First-principles data

With rev-vdW-DF2, we obtain for a 2D sheet of As1 Ni5 Te2 (I4/mmm) (2 layers) an electron work function of 4.33 eV.
Calculations on an antimony substitutional on silicon in N2 Si1 (Pa-3) (1 in 8) with DFT-PBEsol yield a net magnetic moment of the simulation cell (spin only) of 0.983 Bohr magnetons and a highest spin moment of any atom of 0.143 Bohr magnetons.
Calculations on a bromine substitutional on oxygen (4-fold site) in plumbic oxide (PbO2) (Pnma) (1 in 16) with AM05 yield a N(E) within ~0.4 eV of EF of 0.091 states/eV per atom.
Calculations on a neutral Ag vacancy in Ag6Al (R-3) (28-atom cell, Al-rich) with MACE-MPA-0 (machine-learned potential) yield a ΔEf of 0.70 eV.
With MACE-MPA-0+D3(BJ) (machine-learned potential), we obtain for a germanium substitutional on antimony (next to 6 Se) in Sb2 Se2 Te1 (R3m) (1 in 14) an energy of substitution of 0.10 eV.
With PET-OMat-S (machine-learned potential), we obtain for FeCo3N4 (P-43m) a formation energy per atom of -0.03 eV/atom.
With MS1, we obtain for Ti substituting for Ta in TaAu4 (I4/mmm) (1 in 5) (remark: doubtful: it includes the strain energy of another functional's geometry) an energy of substitution of -0.80 eV.
With DFT-PBEsol, we obtain for Sn substituting for Cr in Cr2InTe4 (I41/amd) (1 in 8) a N(E) within ~0.4 eV of EF of 0.372 states/eV per atom, a spin polarization near the Fermi level of 29.52 %, a net magnetic moment of the simulation cell (spin only) of 21.83 Bohr magnetons and a highest spin moment of any atom of 3.284 Bohr magnetons.
With r2SCAN+D3(BJ)-ATM, we obtain for a neutral vacancy on the calcium sublattice in Ca1 Cu4 Rh1 (F-43m) (24-atom cell) a N(E) within ~0.4 eV of EF of 0.403 states/eV per atom.
Calculations on Mn substituting for Ti in MgTi2O4 (Fd-3m) (6.25% Mn) with DFT-PBEsol (remark: doubtful: the cells may differ in a second way, such as a distortion that only some of them made, so their differences needn't come from the stated change) yield a N(E) within ~0.4 eV of EF of 0.490 states/eV per atom and a spin polarization near the Fermi level of -11.48 %.
Calculations on a neutral vacancy on the carbon sublattice (site 1 of 3) in ordered Ta0.6Nb0.4C (Immm) (50-atom cell, from the pure elements) with DFT-HSE06 (remark: doubtful: it includes the strain energy of another functional's geometry) yield a ΔEf of 0.40 eV.
Calculations on Hf1 In3 Pd4 (I4/mmm) with OFR2 (remark: doubtful: the k-mesh, or the interpolation on it, may be too coarse) yield a N(E) within ~0.4 eV of EF of 0.329 states/eV per atom.
With DFT-r2SCAN, we obtain for an oxygen substitutional on nitrogen (site 1 of 4) in Hf2 N7 Ti5 (R-3m) (14.3% O) an a-axis length of 3.031 Å, an avg. dopant–NN distance (6 neighbors) of 2.318 Å and a relative change in volume per atom of 0.003 %.
Calculations on a tungsten substitutional on tantalum in K1 La2 O6 Ta1 (R3) (1 in 4) with optB88-vdW (remark: doubtful: it includes the strain energy of another functional's geometry) yield an energy of substitution of 3.51 eV.
Calculations on a neutral Rh vacancy (next to 11 Pt and 1 Rh) in Rh3Pt13 (Amm2) (32-atom cell, Rh-rich) with DFT-r2SCAN yield a ΔEf of 0.73 eV.
Calculations on an antimony substitutional on selenium (next to 3 Mg and 3 Pb) in Mg1 Pb3 Se2 Te2 (R3m) (1 in 8) with optB88-vdW (remark: doubtful) yield a net magnetic moment of the simulation cell (spin only) of 0.310 Bohr magnetons and a highest spin moment of any atom of 0.045 Bohr magnetons.